Computed values

compound  symmetry  case  functional  remark  result
MoCo4  C2/m, #12  -  CHGNet 0.3.0 (machine-learned potential)  -  elastic stiffness c44 116.2 GPa; Poisson's ratio from the Hill-averaged bulk and shear moduli 0.347; longitudinal sound velocity vl (polycrystalline) 5.755 km/s; shear sound speed (polycrystalline) 2.783 km/s; Debye temperature derived from elastic moduli 412.9 K
Ca3V2O8 (tricalcium divanadate)  R-3m, #166  -  DFT (PBEsol)  doubtful  hole effective mass (harmonic mean over directions) 1.944 mₑ
B11 TiAg  P4/nmm, #129  -  r2SCAN meta-GGA  -  theoretical VBM–CBM gap 0.0 eV
CdSb2O6  P-31m, #162  Mo replacing Sb (Mo_Sb), 1 in 6  vdW-DF  -  total magnetization of the cell 0.926 Bohr magnetons; largest atomic spin magnetic moment 0.639 Bohr magnetons
SnGe3Si3  R3m, #160  Sb replacing Sn (Sb_Sn) (next to 1 Ge and 3 Si), 25% Sb  HSE06 hybrid DFT  -  theoretical occupied-unoccupied gap 0.000 eV
RuIn2  P4/mmm, #123  -  SCAN+rVV10  -  mean density of states in a window of roughly ±0.4 eV centred on EF 0.442 states/eV per atom
Zr5FeSb3  P63/mcm  Pb substituting for Sb, 1 in 12  HSE06 hybrid DFT  doubtful: the cell may not be fully relaxed  total magnetization of the cell 5.987 Bohr magnetons; largest atomic spin magnetic moment 2.444 Bohr magnetons
α-Cu3V2O8  P-1  Sn substituting for V, 1 in 4  HSE06 hybrid DFT  -  theoretical occupied-unoccupied gap 1.361 eV; total magnetization of the cell 5 Bohr magnetons; largest atomic spin magnetic moment 0.754 Bohr magnetons
LaYTe2O2  Aea2, #41  -  r2SCAN meta-GGA  -  formation energy -2.6 eV per atom
CdSbP  C2  (100) surface, 8.8 Å film  MS0  -  theoretical minimum direct band gap 0.935 eV
PdNi5Te3Se5  Cm, #8  -  mBEEF  -  mean density of states in a window of roughly ±0.4 eV centred on EF 0.564 states/eV per atom
CsCl-type iron monoaluminide  -  Cu replacing Fe (Cu_Fe), 1 in 16  DFT (PBEsol)  -  mean density of states in a window of roughly ±0.4 eV centred on EF 1.073 states/eV per atom; spin polarization around the Fermi energy -52.92 %; total magnetization of the cell 9.524 Bohr magnetons; largest atomic spin magnetic moment 1.434 Bohr magnetons
Sr4RuGaO8  Cmmm, #65  neutral native Ga interstitial (Ga_i), 28-atom cell  DFT (PBEsol)  not the ground state  max. displacement of host atoms 0.406 Å
SrRh2Zn2  I4/mmm, #139  neutral Zn-on-Rh antisite defect (Zn_Rh) (6-fold site), 30-atom cell, from the pure elements  HSE06 hybrid DFT  doubtful: it includes the strain energy of another functional's geometry  defect formation energy 0.3 eV
AuZn5  P21/m, #11  (100) surface plane, 7.7 Å film  optB88-vdW  -  work function φ 3.7 eV
Sc3In2Se6  C2/m, #12  -  r2SCAN+SOC  -  mean density of states in a window of roughly ±0.4 eV centred on EF 0.251 states/eV per atom
Mg3ZnO4  Cm, #8  Na replacing Mg (Na_Mg) (site 1 of 3), 1 in 12  MACE-MPA-0 (machine-learned potential)  -  energy of substitution 3.4 eV
Fe5RhPt2  I4/mmm, #139  -  BEEF-vdW  -  mean density of states in a window of roughly ±0.4 eV centred on EF 1.078 states/eV per atom; spin polarization around the Fermi energy -30.68 %; largest atomic spin magnetic moment 2.776 Bohr magnetons
MgLaNO  Pmc21, #26  neutral vacancy on the O sublattice (V_O), 32-atom cell, from the pure elements  HSE06 hybrid DFT  -  defect formation energy 6.0 eV
CaLaZnIn  F-43m, #216  (110) surface plane, 10.7 Å film  r2SCAN meta-GGA  doubtful  mean density of states in a window of roughly ±0.2 eV centred on EF 0.626 states/eV per atom
MnFe3PtPd  Pmm2, #25  (110) surface plane, 6.4 Å film  HSE06 hybrid DFT  doubtful: it includes the strain energy of another functional's geometry  surface energy per unit area 1.6 J/m^2
Ru3PtNi3Ge4  P3m1  neutral Ru-on-Ge antisite (8-fold site), 33-atom cell  r2SCAN meta-GGA  -  mean density of states in a window of roughly ±0.4 eV centred on EF 0.747 states/eV per atom
Tl2TaNbO2Br8  P1, #1  -  r2SCAN+rVV10  -  hole effective mass (harmonic mean over directions) 0.579 mₑ
SnPb5SeS5  Pm, #6  -  PET-OMat-S (machine-learned potential)  -  bulk modulus B0 40 GPa
trirutile Ta2VO6  -  Pb replacing Ta (Pb_Ta), 1 in 8  mBEEF  not the ground state  total magnetization of the cell 8.999 Bohr magnetons; largest atomic spin magnetic moment 2.189 Bohr magnetons
KCeSiS4  P21/m  N substituting for S (site 2 of 3), 12.5% N  HSE06 hybrid DFT  -  theoretical occupied-unoccupied gap 2.003 eV; total magnetization of the cell 1 Bohr magnetons; largest atomic spin magnetic moment 0.976 Bohr magnetons
Ta4AlS8  I-4m2, #119  neutral N interstitial defect (N_i), 26-atom cell, from the pure elements  r2SCAN meta-GGA  -  defect formation energy 1.8 eV
Sc3MnS6  R3, #146  -  HSE06 hybrid DFT  -  mean density of states in a window of roughly ±0.4 eV centred on EF 0.242 states/eV per atom; spin polarization around the Fermi energy 98.56 %; largest atomic spin magnetic moment 4.209 Bohr magnetons
double perovskite Ba2CaTeO6  -  (110) surface plane, 8.9 Å film  r2SCAN meta-GGA  -  theoretical VBM–CBM gap 2.8 eV
Zr3PdZn2  P4/mmm  neutral Zr-on-Zn antisite, 24-atom cell  HSEsol  -  mean density of states in a window of roughly ±0.4 eV centred on EF 0.642 states/eV per atom
Zr5Ru4Cu  P4/mmm, #123  (101) surface plane, 12.6 Å film  BEEF-vdW  -  work function φ 3.9 eV
Ba2LiAg3InGe3  P-4m2  -  PET-OMat-S (machine-learned potential)  -  average volume per atom 25 Å³/atom